Calculated properties

Within HSE06 hybrid DFT, RuTi4Al5 (#123) (remark: without LO-TO splitting) is found to have an ω_max(Γ) of 373 cm-1.

CoNi2Pd2 (#139) was studied in EAM (force field), where its isotropic shear modulus μ (Hill approximation) equals 52.49 GPa, its polycrystalline Young's modulus (Hill) equals 142.1 GPa, its c11 equals 251.8 GPa, its c12 equals 98.41 GPa, its c13 equals 144.6 GPa and its c33 equals 182.3 GPa.

Within HSE06+D3, LaFCl2 (#194) (-0.8% biaxial strain parallel to (0001)) is found to have a theoretical minimum vertical band gap of 6.051 eV, an E_strain of 1.768 meV atom⁻¹ and an average in-plane stress (tensile positive) of -1.301 GPa.

RhNi6Cu5 (Immm) was studied in SevenNet-l3i5 (machine-learned potential), where its enthalpy of formation equals 0.03 eV/atom.

Ag7Au2 (I4/mmm) was studied in DFT (PBEsol), where its enthalpy of formation equals -0.03 eV/atom.

Within MACE-MPA-0 (machine-learned potential), Ba3CaRu2S9 (#164) is found to have an enthalpy of formation of -1.00 eV/atom.

Within r2SCAN meta-GGA, Ru5Co2Ni5 (#12) is found to have a magnetic moment per atom of 0.62 μ_B/atom.

Within MACE-MPA-0 (machine-learned potential), Mg2ZrRh4Ge (#123) is found to have a lowest zone-centre optic mode frequency (negative when imaginary) of 110.5 cm-1.

Within r2SCANh, La2S2Te (#164) is found to have a theoretical bandgap of 2.70 eV.

Al8P5As3 (Amm2) (Amm2 order with 54% unlike pairs) was studied in SOGGA11, where its enthalpy of formation equals -0.71 eV/atom.

Within DFT-LDA, HfTi2Mo2N5 (R-3m) (remark: doubtful: it includes the strain energy of another functional's geometry) is found to have an enthalpy of formation of -1.50 eV/atom.

TiNb2Ir4Al (#166) was studied in r2SCAN meta-GGA, where its DOS near E_F (about ±0.2 eV) equals 0.700 states/eV per atom.